DFT results

Q: What does HSE06 at r2SCAN's lattice give for a N dopant on an O site next to a Ti dopant on a Mg site in MgO (magnesia) (defect charge +1, tetragonal C4v symmetry)?
A: The bond length N-Ti (at the defect) is 1.795 Å.